Simulation summary

rigid-ion Morse (force field) predicts that TiSiO4 [P2] (+4.5% shear strain between [100] and [001]) has an energy relative to the unstrained cell of 2.535 meV/atom and a shear stress of 1.195 GPa. r2SCAN+D3(BJ) predicts that ordered AlP0.5As0.5 [R3m] (+1% biaxial strain parallel to (0001)) has an energy relative to the unstrained cell of 2.478 meV/atom and a mean in-plane stress, positive in tension of 1.848 GPa. PET-OMat-S (machine-learned potential) gives InGa3Al2N6 [P-4m2] (-0.75% biaxial strain parallel to (110)) an energy relative to the unstrained cell of 1.069 meV/atom and a mean in-plane stress, positive in tension of -1.907 GPa. CHGNet 0.3.0 (machine-learned potential) gives CuIn2GeO6 [P-6m2] ((0001) in-plane biaxial strain of +2.4%, no out-of-plane cell relaxation) an energy relative to the unstrained cell of 13.10 meV/atom and a mean in-plane stress, positive in tension of 6.596 GPa. GFN1-xTB (tight binding) gives ordered In0.75Ga0.25N [P3m1] (+1.5% biaxial strain parallel to (0001)) an energy relative to the unstrained cell of 3.134 meV/atom and a mean in-plane stress, positive in tension of 2.032 GPa. r²SCAN predicts that a two-dimensional crystal of BiSbSe3 (biaxial in-plane strain ε = +4.8%) has an energy relative to the unstrained cell of 34.97 meV/atom and a mean in-plane stress, positive in tension of 3.718 N/m. GGA-PBE gives alpha-Zn3P2 (uniaxial strain ε = +0.8% along [100]) an energy relative to the unstrained cell of 0.301 meV/atom and a uniaxial stress, positive in tension of 0.789 GPa. PET-OMat-S+D3(BJ) (machine-learned potential) predicts that ordered Tl2CTe0.5Se0.25S0.25 [R3m] (+2% biaxial strain parallel to (11-20)) has an energy relative to the unstrained cell of 6.065 meV/atom and a mean in-plane stress, positive in tension of 1.874 GPa. DFT-LDA predicts that zinc-blende GaN [F-43m] (uniaxial strain ε = +3% along [111]) has an energy relative to the unstrained cell of 11.55 meV/atom and a uniaxial stress, positive in tension of 10.97 GPa. PET-OMat-S (machine-learned potential) predicts that Rb4PtPdF12 [R-3m] (-2.4% biaxial strain parallel to (0001)) has an energy relative to the unstrained cell of 1.921 meV/atom and a mean in-plane stress, positive in tension of -0.715 GPa. GGA-PBEsol gives TiBiFe2O6 [R3] ((0001) in-plane biaxial strain of +4.5%, no out-of-plane cell relaxation) (remark: doubtful) an energy relative to the unstrained cell of 49.80 meV/atom. MACE-MPA-0+D3(BJ) (machine-learned potential) gives CaB6 [Pm-3m] (uniaxial strain ε = -1.5% along [001]) an energy relative to the unstrained cell of 2.440 meV/atom and a uniaxial stress, positive in tension of -5.322 GPa.